First-principles data

| crystal | space group | system | functional | remark | result |
|---|---|---|---|---|---|
| ordered AlAs0.6P0.2Sb0.2 | Cm, monoclinic | - | mTASK | doubtful | mean electron effective mass 0.31 m_e |
| CaAl2O4 | P21/m | Rh substituting for Ca, 1 in 4 | HSE | - | calculated widest gap near the Fermi level 3.446 eV; calculated gap between filled and empty levels 3.446 eV; net spin moment of the cell 3 μB; largest spin moment on one atom 2.356 μB |
| La4SnPbO10 | P2/m | - | MACE-MPA-0 (machine-learned potential) | - | transverse speed of sound in a polycrystal 2.673 km/s; elastic Debye temperature 368.5 K |
| NiSnSb | R-3m | (0001) surface, 14.1 Å film | rMS-RPBEl | - | surface energy 0.41 J/m2 |
| HgTl2SnI4 | C2/m, monoclinic | magnesium atom occupying a thallium lattice site (MgTl), doped with 25% magnesium | TASK | doubtful: the cells may differ in a second way, such as a distortion that only some of them made, so their differences needn't come from the stated change | net spin moment of the cell 1 μB; largest spin moment on one atom 0.352 μB |
| MnFe2Pt | I4/mmm, tetragonal | (100)-oriented surface, thickness t = 7.2 Å | r²SCAN | not the ground state; doubtful: it includes the strain energy of another functional's geometry | surface energy 2.04 J/m2 |
| Cs3H2F | Immm, orthorhombic | - | HSE | - | calculated band gap 3.80 eV |
| MgNiSi | Pnma, orthorhombic | (110)-oriented surface, thickness t = 10.1 Å | MS-B86bl | doubtful: it includes the strain energy of another functional's geometry | surface energy 1.70 J/m2 |
| YLuZn2P2O2 | P2/m, monoclinic | - | GGA-PBEsol | - | volume 15.7 Å³/atom |
| UOS | P4/nmm, tetragonal | bromine atom occupying a sulfur lattice site (BrS), site fraction 1/8 | PBEsol+U | - | net spin moment of the cell 16.47 μB; largest spin moment on one atom 2.078 μB |
| La5Y3S8 | R-3m | Sr substituting for La (site 1 of 3), 1 in 10 | r²SCAN | - | lattice constant a 8.089 Å; lattice constant c 20.20 Å; mean distance from the doped site to its 6 nearest neighbours 2.876 Å; change in volume per atom 0.153 % |
| Al3B2As5 | I-4m2, tetragonal | (100)-oriented surface, thickness t = 7.4 Å | DFT-LDA | - | electron affinity 4.60 eV |
| HfTaSSe3 | P3m1 | neutral Ta-on-Hf antisite, 24-atom cell, from the pure elements | r²SCAN | doubtful: it includes the strain energy of another functional's geometry | formation energy 1.76 eV |
| Na2Li2HfO4 | C2/m, monoclinic | - | BEEF-vdW | doubtful | hole mass (harmonic mean over directions) 1.448 m_e |
| Mg5Zn | R32 | neutral Mg vacancy (next to 10 Mg and 2 Zn), 48-atom cell | OFR2 | doubtful | density of states within about 0.4 eV of the Fermi level 0.341 states/eV per atom |
| WCr2 | P6_3/mmc, hexagonal | (10-10)-oriented surface, thickness t = 12.4 Å | HISS | - | calculated band gap 0.00 eV |
| Sc3In2Te6 | C2/m | - | PET-OMat-S (machine-learned potential) | - | volume 32.1 Å³/atom |
| rhombohedral BaCN2 | - | lead atom occupying a barium lattice site (PbBa), site fraction 1/12 | PET-OMAD-S (machine-learned potential) | - | substitution energy 3.74 eV |
| MoMnAs | F-43m | - | GGA-PBEsol | - | lowest optical phonon at the zone centre (negative if imaginary) 211.4 cm⁻¹ |
| ZrV3N4 | Pm-3m, cubic | - | GGA-PBEsol | - | calculated band gap 0.00 eV |
| Ta3VN4 | P-6m2, hexagonal | (11-20)-oriented surface, thickness t = 5.8 Å | GGA-PBEsol | doubtful | work function 4.33 eV |
| Ta2Pd | Fmmm, orthorhombic | (110)-oriented surface, thickness t = 13.8 Å | HSE12 | - | calculated band gap 0.00 eV |
| TiMnTe4 | P-3m1, trigonal | niobium atom occupying a titanium lattice site (NbTi), site fraction 1/4 | DFT-LDA | - | density of states within about 0.4 eV of the Fermi level 0.707 states/eV per atom; spin polarisation near the Fermi level -16.09 %; largest spin moment on one atom 2.753 μB |
| ordered In0.8Ga0.2As0.2Sb0.8 | I-4m2, tetragonal | (100)-oriented surface, thickness t = 9.0 Å | GGA-PBEsol | - | ionization energy 4.56 eV |